crystal & symmetry & system & method & remark & result \\
\hline
P substituting for Ni at the coincidence interface of NiAl(110) with O-terminated α-quartz SiO2(0001) & - & one solute atom per 1.74 nm², matched at 15:8 surface cells, rotated by 30°, SiO2 strained by 2.9% and 0.8% & RPBE & not checked against measurements; an idealized interface, with no sites tried inside the SiO2; the partner has distorted & energy of the solute at its most stable segregation site minus that on a substitutional site in bulk NiAl -3.34 eV \\
polar orthorhombic (Pca21) HfO2 & - & (011) film at -1% biaxial strain, uniform polarization reversal with oxygen crossing the cation planes, through Pbcm & r2SCAN+rVV10 & - & saddle-point volume per cation site 32.03 Å3; calculated band gap (at the transition state) 4.96 eV \\
polar orthorhombic (Pca21) ZrO2 with Ti on 9.38% of the cation sites & - & stress-free, one quasi-random Zr29Ti3O64 cell, single domain, axis 1 the long one and 3 along the polarization as counted from fluorite & HSE06 & not checked against measurements & piezoelectric constant e$_{33}$ -1.72 C/m2; piezoelectric constant e$_{31}$ -3.02 C/m2; piezoelectric constant e$_{32}$ -2.12 C/m2; piezoelectric constant e$_{15}$ -0.57 C/m2; piezoelectric constant e$_{24}$ 0.70 C/m2 \\
amorphous Si$_{3}$N$_{4}$ surface with 4.3 NH$_{2}$ nm⁻² and 4.3 NH nm⁻² & - & reaction N-H* + Ru(EtCp)(dmpd) → N-Ru(EtCp)* + Hdmpd (Ru(EtCp)(dmpd) = (2,4-dimethylpentadienyl)(ethylcyclopentadienyl)ruthenium) at a full inhibitor layer of acetylacetone (enol) (bound by Hacac + NH2* → C5H7O2* + NH3; 3.4 per nm²), less one molecule per cell,, 1.16 nm² periodic slab model & r2SCAN+rVV10 & not checked against measurements; its edge-sharing tetrahedra may be unusually reactive; one patch of a glass that a learned potential made; the slab has a lower form & reaction energy with the products still adsorbed, referenced to the separated reactants 1.86 eV \\
hydrolysis of the Ge–H bond in the germanium cluster model GeH(GeH$_{3}$)$_{2}$–H in aqueous solution & - & no further explicit waters, etchant at 1 mol/L, direct path with no adduct & r2SCAN-D4/SMD//B3LYP-D4 & this method missed its lab check & complexation free energy at 25 °C (reactant complex minus separated reactants) 12.0 kJ/mol; activation free energy ΔG‡ for Ge–H scission with Ge–O bond formation and H transfer at 25 °C (referenced to infinitely separated reactants) 201.3 kJ/mol; free energy of the product complex with respect to the isolated reactants at 25 °C 14.8 kJ/mol \\
aqueous cleavage of the Si-O bond of SiF3-OPO(OH)2 (a cluster model of phosphosilicate glass) by F⁻ & - & 1 M etchant, 3 more waters treated explicitly, associative channel & LC-ωPBE-D3(BJ)/SMD//B3LYP-D4 & this method missed its lab check & complexation free energy at 25 °C (reactant complex minus separated reactants) -25.0 kJ/mol; free-energy difference at 25 °C (first intermediate, an adduct, minus separated reactants) -47.9 kJ/mol; free energy of the hydrogen-transfer transition state TS2 with respect to the isolated reactants at 25 °C -34.8 kJ/mol; Gibbs free energy change from the separated reactants to the second intermediate, an adduct, at 25 °C -54.6 kJ/mol; free energy of the third transition state (Si–F bond forming, hydrogen transfer) with respect to the isolated reactants at 25 °C -37.7 kJ/mol; Gibbs free energy change for forming the third intermediate (adduct) from the isolated reactants at 25 °C -68.0 kJ/mol \\
relaxed Si$_{0.5}$Ge$_{0.5}$(001) capped with SiO$_{2}$ & - & O atom (bonded to 2 Si at 1.63 to 1.67 Å with an angle of 117°; 3.1 Å from the defect's centre; 0.4 Å into the amorphous SiO2 from the interface) at a Ge dangling bond (backed by two Si and one Ge) (charge +1; 1.7 Å into the Si0.5Ge0.5 from the interface) in a stack & HSE06 & one small model of the interface; the alloy is an ordered stand-in & IAO atomic charge of oxygen in the electronic ground state -0.89 e \\
bulk SnF4 & I4/mmm & etch reaction SnF4(s) + 4 Hhfac(g) → Sn(hfac)4(g) + 4 HF(g) & rev-vdW-DF2//r2SCAN+rVV10 & only r2SCAN+rVV10 has a lab check's verdict & overall reaction energy, normalised to the number of atoms removed 1.43 eV \\
gas-phase dissociative ionization e⁻ + In(iPr-fmd)2 → In(iPr-fmd) + iPr-fmd⁺ (rearranged) + 2 e⁻ & - & iPr-fmd: N,N'-diisopropylformamidinato & r2SCAN-D4//ωB97X-D3(BJ) & not checked against measurements & reaction threshold energy from thermochemistry at 0 K 7.34 eV \\
amorphous SiO$_{2}$ with 4.1 OH per 100 Å² of surface & - & reaction O-[C3H9Si]* + Ru(EtCp)2 → O-Ru(EtCp)* + [C3H9Si]EtCp (Ru(EtCp)2 = bis(ethylcyclopentadienyl)ruthenium) at a full inhibitor layer of hexamethyldisilazane (bound by SiMe3(NHSiMe3) + H* → SiC3H9* + SiC3H11N; 2.8 per nm²), less one molecule per cell,, 1.45 nm² periodic slab model & r2SCAN+rVV10 & not checked against measurements; one patch of a glass that a learned potential made; the separated products may be too high; the slab has a lower form & ΔE$_{rxn}$ (separated reactants → separated products) 3.53 eV \\
bare Cu(111) & - & reaction CH3O3S* → CH3O2S* + O* at a full inhibitor layer of methanesulfonic acid (bound by MeSO3H → CH3SO3* + ½ H2; 5.4 per nm²), 1.48 nm² cell & r2SCAN+rVV10 & other bonds change too & S–O separation at the saddle point for the bond that breaks 1.99 Å; lower limit of the transition-state imaginary frequency 460 cm^-1; E$_{a}$(with ZPE) − E$_{a}$(without ZPE) -0.08 eV \\
Si & Fd-3m, no. 227 & (111) cleavage through a layer of substitutional As on Si sites, As in the uncleaved crystal, As areal density 1.95 nm⁻², i.e. 1 per 4 primitive 2D cells, uncharged cell, interlayer spacing 2.36 Å at the cut & r2SCAN & - & net Bader charge of arsenic -1.06 e; shortest As-Si interatomic distance 2.421 Å; out-of-plane expansion at the sheet -0.01 Å \\
[Fe(C$_{3}$H$_{2}$O$_{4}$)(H$_{2}$O)$_{4}$]⁺ in aqueous solution & - & octahedral, sextet, ligand bound by 2 carboxyl O; ligand, in any protonation state: malonate & ωB97M-V/SMD//B3LYP-D4 with no outer waters & - & Wiberg bond index (WBI) for Fe–O(carboxyl) 0.42; lowest Fe–O(H2O) WBI 0.19; WBI_max(Fe–OH₂) 0.22 \\
Ga(NMe2)3 adsorbed on hydroxylated β-Ga2O3(010), with 5.8 terminal OH and 5.8 bridging OH per nm² & - & adsorbed without dissociation, 0.73/nm² & r2SCAN+rVV10 & at best metastable, as a reacted form is lower in r2SCAN+rVV10 & energy cost of deforming the surface to its adsorbed geometry 1.36 eV; ΔE$_{def}$ of the adsorbate 1.25 eV; E$_{int}$ between the deformed adsorbate and surface -4.56 eV; nonlocal vdW term of the adsorption energy -0.78 eV \\
[Cu(C$_{2}$O$_{4}$)(OH)]²⁻ dissolved in water & - & linear, singlet, ligand bound by 1 carboxyl O; ligand, in any protonation state: oxalate & B3LYP-D4/C-PCM with no outer waters & - & highest harmonic vibrational frequency 3796 cm^-1 \\
reaction Ni(cyclo[C(CHCH3)CHCHCHCH])(EtCp)* → Ni(EtCp)* + cyclo[C(CHCH3)CHCHCHCH]* on Si-terminated NiSi2(111) & - & - & rev-vdW-DF2 & - & TS Ni···C distance (bond cleavage) 2.29 Å; ν‡ (magnitude of the imaginary frequency, fixed slab) 82 cm^-1; Bader charge on the adsorbate in the transition state (net) -1.03 e; ΔZPE‡ (forward) -0.01 eV \\